monoclinic Ba2Ti6O13 (C2/m, monoclinic), element: Ti by PBEsol+U+V → mean Hubbard parameter U from linear-response calculations 5.93 eV, mean linear-response V (metal–ligand) 1.24 eV, d-projected weight at the valence-band maximum (VBM) within PBEsol+U+V 72 %
triclinic NiV2Te2O10 (P-1, triclinic), element: V by PBEsol+U+V → mean Hubbard parameter U from linear-response calculations 6.91 eV, mean linear-response V (metal–ligand) 1.27 eV, d-projected weight at the valence-band maximum (VBM) within PBEsol+U+V 3 %
orthorhombic CaNiVO(PO4)2 (Pnma, orthorhombic), element: V by PBEsol+U+V → mean Hubbard parameter U from linear-response calculations 6.55 eV, mean linear-response V (metal–ligand) 1.30 eV, d-projected weight at the valence-band maximum (VBM) within PBEsol+U+V 4 %
MgNi4O8 (R-3m), element: Ni by PBEsol+U+V → mean Hubbard parameter U from linear-response calculations 9.44 eV, mean linear-response V (metal–ligand) 1.19 eV, d-projected weight at the valence-band maximum (VBM) within PBEsol+U+V 17 %
TiV2O4 (Fd-3m), element: V by PBEsol+U+V → mean Hubbard parameter U from linear-response calculations 6.42 eV, mean linear-response V (metal–ligand) 0.97 eV, d-projected weight at the valence-band maximum (VBM) within PBEsol+U+V 79 %
natisite-type lithium vanadyl silicate, element: V by PBEsol+U+V → mean Hubbard parameter U from linear-response calculations 6.09 eV, mean linear-response V (metal–ligand) 1.37 eV, d-projected weight at the valence-band maximum (VBM) within PBEsol+U+V 0.00 %
trigonal BaMnTeO6 (P312, trigonal), element: Mn by PBEsol+U+V → mean Hubbard parameter U from linear-response calculations 7.41 eV, mean linear-response V (metal–ligand) 1.18 eV, d-projected weight at the valence-band maximum (VBM) within PBEsol+U+V 3 %
rhombohedral SrBiMnFeO6 (R3, rhombohedral), element: Mn by PBEsol+U+V → mean Hubbard parameter U from linear-response calculations 7.63 eV, mean linear-response V (metal–ligand) 1.29 eV, d-projected weight at the valence-band maximum (VBM) within PBEsol+U+V 7 %
tetragonal Ca3FeAlZr2SiO12 (I-42d, tetragonal), element: Fe by PBEsol+U+V → mean Hubbard parameter U from linear-response calculations 5.97 eV, mean linear-response V (metal–ligand) 1.38 eV, d-projected weight at the valence-band maximum (VBM) within PBEsol+U+V 11 %